CCSD(T)//PBE0-D3(BJ) predicts that the gas-phase reaction Cu(OiPr) → Cu(OH) + propene (remark: not checked against measurements; a large T1 diagnostic) has a ΔH_rxn at 298 K of 64.3 kJ mol⁻¹. r2SCAN meta-GGA gives Al at the Σ5 (310)[001] symmetric tilt grain boundary in fcc Cu (substituting for Cu, 2.47 solute atoms per nm²) a smallest distance between an aluminum atom and any copper atom of 2.59 Å, a Bader charge of the Al solute of 1.42 e and a normal expansion relative to the clean grain boundary of 0.03 Å. r2SCAN meta-GGA predicts that molecular N2 at an interstitial site in a-In-Zn-O (In:Zn atomic ratio 1:3) (charge 0, as an N2 molecule, with N bonded to no metal, and N bonded to Zn at 2.26 Å) (remark: a learned potential made the glass) has a r(N–N) of 1.101 Å, a highest defect-mode frequency in the harmonic, fixed-host approximation of 2292 cm-1 and an average net Bader charge on that N of -0.07 e. rev-vdW-DF2 gives the reaction Al(CH3CH(CH2)CH3)2(N(CH3)2)* → Al(CH3CH(CH2)CH3)(N(CH3)2)* + CH3CH(CH2)CH3* on Al-terminated Al3Ti(110) (remark: this method puts whole depositions too far uphill) a reaction energy with each species adsorbed separately of -0.30 eV. LAK on r²SCAN geometries predicts that a Zn atom (bonded to 4 O at 1.89 to 2.01 Å) in amorphous phase of In-Ga-Zn-O with 1:1:2 cation stoichiometry (defect-free quenched configuration #6) (remark: such values missed their lab check; a learned potential made the glass) has an electric quadrupole interaction constant C_Q(⁶⁷Zn) of -20.9 MHz. scalar-relativistic r²SCAN predicts that the vanadium–xenon neutral-atom pair in isolation (lowest unrestricted SCF solution located) has a net unpaired electron count at an internuclear distance of 2.2 Å of 5, a net unpaired electron count at an internuclear distance of 2.4 Å of 5, a net unpaired electron count at an internuclear distance of 2.6 Å of 5, a net unpaired electron count at an internuclear distance of 2.8 Å of 5 and a net unpaired electron count at an internuclear distance of 3 Å of 5. r²SCAN-D4//PBE0-D3(BJ) gives the gas-phase reaction SiMe3(iBu) → SiHMe3 + Me2C=CH2 (remark: not checked against measurements) a ΔH‡ (298 K), one step of 318.3 kJ mol⁻¹. a collision-limit estimate on PBE0-D3(BJ) gives the gas-phase reaction CF3I → CF3 + I (remark: not checked against measurements) a log10 of an upper bound on the high-pressure rate constant in s⁻¹ at 200 °C of -6.5, a log10 of an upper bound on the high-pressure rate constant in s⁻¹ at 300 °C of -2.5 and a log10 of an upper bound on the high-pressure rate constant in s⁻¹ at 400 °C of 0.4. LAK + Boltzmann transport with a constant mean free path gives Ti3Pt5 intermetallic [Ibam] (r²SCAN geometry, a < c < b setting) (remark: not checked against measurements) a [ρ(B) − ρ(0)]/ρ(0) (orbital, B ⊥ J, mean of three axes, Bλ = 100 T nm) of 2.4 %, a [ρ(B) − ρ(0)]/ρ(0) (orbital, B ⊥ J, mean of three axes, Bλ = 1000 T nm) of 56 %, an orbital contribution to the longitudinal magnetoresistance at Bλ = 100 T nm, averaged over x, y and z of 1.3 % and an orbital contribution to the longitudinal magnetoresistance at Bλ = 1000 T nm, averaged over x, y and z of 20 %. rev-vdW-DF2 gives SiIN(C(CH3)(NCH3))(CH3) adsorbed on a silicon-terminated CoSi2(111) slab a net adsorbate charge (Bader partitioning of the electron density) of -0.21 e, an adsorbate-induced work function change, one adsorbate per 1.12 nm² of -1.32 eV and a harmonic ν_max of the adsorbate of 3073 cm-1. DFT-LDA gives polar orthorhombic (Pca21) Hf0.5Zr0.5O2 with Sc on 6.25% of the cation sites and compensating vacancies on 1.56% of the O sites ((001) film at -3% biaxial strain, one quasi-random Hf15Zr15Sc2O63 cell, single domain, axis 1 the long one and 3 along the polarization as counted from fluorite) (remark: not checked against measurements) an elastic stiffness constant C44 of 84 GPa, an elastic stiffness constant C55 of 101 GPa and an elastic stiffness constant C66 of 144 GPa. HSE06 at r²SCAN's lattice gives the point defect Si_Ga in cubic GaAs (charge +1, Td symmetry, local vibrational mode: the only one, 3-fold degenerate) a harmonic wavenumber for a supercell of 64 lattice sites with single-k-point sampling of 390 cm-1.